First-principles data

Si(100)-2×1 fully covered by H–Si–Si–NH2 dimers with the same orientation along the row, reaction Si-H* + Ru(EtCp)2 → Si-Ru(EtCp)* + EtCpH (Ru(EtCp)2 = bis(ethylcyclopentadienyl)ruthenium) at a full inhibitor layer of butanethiol (bound by BuSH + NH2* → C4H9S* + NH3; 3.4 per nm²), less one molecule per cell,, supercell area of 1.18 nm² by optB88-vdW//r2SCAN+rVV10 (remark: not checked against measurements; a spectator ligand has slipped on or left its metal; an unconfirmed saddle; crowded by its periodic images) -> activation energy from the adsorbed state 2.26 eV
hydroxylated rutile SnO2(110), with 4.7 terminal OH and 4.7 bridging OH per nm², reaction O-H* + Ru(EtCp)2 → O-Ru(EtCp)* + EtCpH (Ru(EtCp)2 = bis(ethylcyclopentadienyl)ruthenium), 1.29 nm² cell by optB88-vdW//r2SCAN+rVV10 (remark: r2SCAN+rVV10 missed its lab check on barriers; an electron probably moves on adsorption; sensitive to the slab's thickness) -> activation energy from the adsorbed state 2.02 eV
bare TaN(100), cubic phase, distorted, reaction HfCp2Cl2 → Hf(C5H5)Cl2* + C5H5* (HfCp2Cl2 = dichlorobis(cyclopentadienyl)hafnium), supercell area of 1.54 nm² by r2SCAN+rVV10 (remark: this method missed its lab check on barriers; a higher saddle may lie on the way; a structure isn't fully relaxed; its electronic state is in doubt; the ideal slab's distortion is peculiar to this cell; the saddle covers only part of the step) -> activation energy from the adsorbed state 0.55 eV
methylated amorphous SiO2 (a model of SiOCH), with 2.8 Si-CH3 and 1.4 OH per nm², carrying the product of O-H* + Mo(cht)(CO)3 → O-Mo(CO)3(cht·H)*, reaction Mo(CO)3(cht·H)* + H2 → MoH(CO)3* + cht·H2, supercell area of 1.45 nm² by rev-vdW-DF2//r2SCAN+rVV10 (remark: not checked against measurements; a higher saddle may lie on the way; one patch of a glass that a learned potential made; the precursor's own reaction is doubtful; the slab may have a lower form) -> activation energy from the adsorbed state 1.03 eV, ETS − E(separated reactants) 0.96 eV
TiN(100) (clean surface), reaction C4H3S* + H2 → thiophene + H* at a full inhibitor layer of thiophene (bound by thiophene → C4H3S* + ½ H2; 3.9 per nm²), supercell area of 1.78 nm² by optB88-vdW//r2SCAN+rVV10 (remark: r2SCAN+rVV10 missed its lab check on layers' densities and losses) -> activation energy from the adsorbed state 0.70 eV, ETS − E(separated reactants) 0.50 eV, reaction energy with the products still adsorbed, referenced to the separated reactants -0.14 eV
amorphous TiO2 with 4.1 OH per nm², carrying the product of O-H* + MoOCl4 → O-MoOCl3* + HCl, reaction MoOCl3* + H2 → MoHCl3(OH)*, 1.46 nm² cell by ωB97M-V//r2SCAN+rVV10 (remark: not checked against measurements; one patch of a glass that a learned potential made) -> activation energy from the adsorbed state 1.95 eV, ETS − E(separated reactants) 1.88 eV, reaction energy with the products still adsorbed, referenced to the separated reactants 0.53 eV
amorphous MoO3 with 4.1 OH per nm² (a model of molybdenum's native oxide), carrying the product of Ru(PhEt)(Et-chd) → Ru(PhEt)* + Et-chd, reaction Ru(PhEt)* + H2 → RuH(PhEt)* + H* (with that H on an atom that held the fragment), supercell area of 1.46 nm² by HSE06-D3(BJ)//r2SCAN+rVV10 (remark: not checked against measurements; a lower path may exist; a structure isn't fully relaxed; from a constrained structure, not a true saddle; includes a rearrangement of the surface; its electronic state is in doubt; one patch of a glass that a learned potential made; the precursor's own reaction is doubtful) -> activation energy from the adsorbed state 1.08 eV
bare Pt(111), reaction C4H7O* → C4H6O + H* at a full inhibitor layer of butanal (bound by butanal → C4H7O* + ½ H2; 5.4 per nm²), 1.67 nm² cell by rev-vdW-DF2//r2SCAN+rVV10 (remark: r2SCAN+rVV10 missed its lab check on layers' densities and losses; the reference surface relaxed to a lower form) -> energy barrier to reaction 1.04 eV, ΔE_rxn to the adsorbed products 0.38 eV
amorphous HfO2 with 6.7 OH per nm², reaction O-H* + Mo(PhEt)2 → O-Mo(PhEt)(PhEt·H)* (Mo(PhEt)2 = bis(ethylbenzene)molybdenum), 1.19 nm² cell by HSE06-D3(BJ)//r2SCAN+rVV10 (remark: r2SCAN+rVV10 missed its lab check on barriers; a lower path may exist; crowded by its periodic images; one patch of a glass that a learned potential made) -> activation energy from the adsorbed state 1.90 eV, ETS − E(separated reactants) 0.25 eV
Ge(100)-2×1:H, with a single H on every dimer atom, reaction Ge-H* + SiHCl3 → Ge-Cl* + SiH2Cl2, supercell area of 1.28 nm² by rev-vdW-DF2//r2SCAN+rVV10 (remark: r2SCAN+rVV10 missed its lab check on barriers) -> activation energy from the adsorbed state 1.20 eV, ETS − E(separated reactants) 0.93 eV
amorphous Al2O3 surface with an OH density of 7.2 nm⁻², reaction acetone → acetone* (bound by its C and its O, with one of the surface's OH pulled off it and onto the C in the product's settled form), supercell area of 1.11 nm² by optB88-vdW//r2SCAN+rVV10 (remark: r2SCAN+rVV10 missed its lab check on barriers; a lower path may exist; includes a surface proton's move; one patch of a glass that a learned potential made; the slab has a lower form) -> activation energy from the adsorbed state 1.13 eV
bare Cu(111), reaction C12H28NSi* + H2O → SiMe2(nOct)(NMe2) + OH* at a full inhibitor layer of (dimethylamino)dimethyl(octyl)silane (bound by SiMe2(nOct)(NMe2) → SiC12H28N* + ½ H2; 1.3 per nm²), 1.48 nm² cell by optB88-vdW//r2SCAN+rVV10 (remark: r2SCAN+rVV10 missed its lab check on layers' densities and losses; crowded by its periodic images) -> activation energy from the adsorbed state 0.94 eV, ETS − E(separated reactants) 0.62 eV
β-Si3N4(0001) (surface groups per nm²: 6.0 Si-H, 6.0 NH), reaction N-H* + RuCp2 → N-Ru(C5H5)* + CpH (RuCp2 = bis(cyclopentadienyl)ruthenium), supercell area of 1.50 nm² by r2SCAN+rVV10 (remark: this method missed its lab check on barriers) -> activation energy from the adsorbed state 3.10 eV, ETS − E(separated reactants) 2.47 eV
amorphous InGaZnO4 surface with an OH density of 6.9 nm⁻², reaction HfCp(NMe2)3 → Hf(C5H5)(NMe2)2* + NMe2* (with further changes of bonds; HfCp(NMe2)3 = (cyclopentadienyl)tris(dimethylamido)hafnium), supercell area of 1.16 nm² by rev-vdW-DF2//r2SCAN+rVV10 (remark: r2SCAN+rVV10 missed its lab check on barriers; a lower path may exist; crowded by its periodic images; one patch of a glass that a learned potential made; the slab has a lower form) -> activation energy from the adsorbed state 1.07 eV, ETS − E(separated reactants) -1.06 eV
Co (0001), bare, reaction Ru(acac)2(CO)2 → Ru(acac)(CO)2* + acac* (Ru(acac)2(CO)2 = bis(acetylacetonato)dicarbonylruthenium), supercell area of 1.47 nm² by rev-vdW-DF2//r2SCAN+rVV10 (remark: r2SCAN+rVV10 missed its lab check on barriers; a higher saddle may lie on the way; crowded by its periodic images; the adsorbed molecule has a nearly broken bond) -> activation energy from the adsorbed state 0.83 eV
AlN(0001), with NH2 on three in four of the top Al atoms and NH3 on the rest, reaction N-H* + Si(nPr)(OMe)3 → N-Si(nPr)(OMe)2* + MeOH (Si(nPr)(OMe)3 = trimethoxy(propyl)silane), 1.00 nm² cell by rev-vdW-DF2//r2SCAN+rVV10 (remark: r2SCAN+rVV10 missed its lab check on barriers; a higher saddle may lie on the way; an unconfirmed saddle; the polar slab has an unscreened field) -> activation energy from the adsorbed state 2.01 eV, ETS − E(separated reactants) 1.29 eV
Cu2O(100) with 5.6 bridging OH per nm² (a model of copper's native oxide), carrying the product of O-H* + RuCpEt(CO)2 → O-RuEt(CO)2* + CpH, reaction RuEt(CO)2* + H2 → RuH(CO)2* + C2H6, supercell area of 1.43 nm² by r2SCAN+rVV10 (remark: not checked against measurements; a higher saddle may lie on the way; the path was followed in a higher electronic state; the precursor's own reaction is doubtful) -> activation energy from the adsorbed state 1.09 eV, ETS − E(separated reactants) 1.01 eV
0.25 ML O(hcp)/Ru(0001) in the (2×2) phase, reaction Hf(OtBu)4 → Hf(OtBu)3* + OtBu* (Hf(OtBu)4 = tetrakis(tert-butoxo)hafnium), supercell area of 1.76 nm² by r2SCAN+rVV10 (remark: this method missed its lab check on barriers; includes a rearrangement of the surface; the saddle covers only part of the step; the saddle may be that of another motion) -> activation energy from the adsorbed state 0.35 eV
native-oxide model for ruthenium consisting of a disordered RuO2 layer on Ru(0001) with 3.8 OH per square nanometre, reaction C4H9S* → C4H8 + S* + H* at a full inhibitor layer of butanethiol (bound by BuSH + OH* → C4H9S* + H2O; 3.8 per nm²), supercell area of 1.57 nm² by r2SCAN+rVV10 (remark: this method missed its lab check on layers' densities and losses; its electronic state is in doubt; one patch of a glass that a learned potential made) -> energy barrier to reaction 1.60 eV
Mo (110), bare, reaction C3H10NSi* → CH3* + C2H7NSi* at a full inhibitor layer of hexamethyldisilazane (bound by SiMe3(NHSiMe3) → SiC3H10N* + SiC3H9*; 1.3 per nm²), supercell area of 1.54 nm² by rev-vdW-DF2//r2SCAN+rVV10 (remark: r2SCAN+rVV10 missed its lab check on layers' densities and losses) -> energy barrier to reaction 0.86 eV
bare C54-TiSi2(001), reaction C4H12NSi* → CH3* + C3H9NSi* at a full inhibitor layer of bis(dimethylamino)dimethylsilane (bound by SiMe2(NMe2)2 → SiC4H12N* + C2H6N*; 1.3 per nm²), 1.57 nm² cell by RPBE//r2SCAN+rVV10 (remark: r2SCAN+rVV10 missed its lab check on layers' densities and losses; the slab has a lower form) -> energy barrier to reaction 1.18 eV
Si0.5Ge0.5(100), with OH on each dimer's Si and H on its Ge, on alternate sides of the row, reaction MoF6 → MoF6* (in which the surface's Si-Ge bond parts), 1.22 nm² cell by HSE06-D3(BJ)//r2SCAN+rVV10 (remark: r2SCAN+rVV10 missed its lab check on barriers; a spin crossing wasn't calculated; an electron probably moves on adsorption; its electronic state is in doubt; one random arrangement of the alloy; the path was followed in a higher electronic state) -> activation energy from the adsorbed state 0.39 eV
amorphous WO3 with 4.1 OH per nm² (a model of tungsten's native oxide), carrying the product of O-H* + Ru(tmm)(CO)3 → O-Ru(CO)3(tmm·H)*, reaction Ru(CO)3(tmm·H)* + H2 → RuH(CO)3(tmm·H)* + H* (with that H on an atom that held the fragment), supercell area of 1.46 nm² by HSE06-D3(BJ)//r2SCAN+rVV10 (remark: not checked against measurements; one patch of a glass that a learned potential made) -> activation energy from the adsorbed state 1.14 eV, ETS − E(separated reactants) 1.04 eV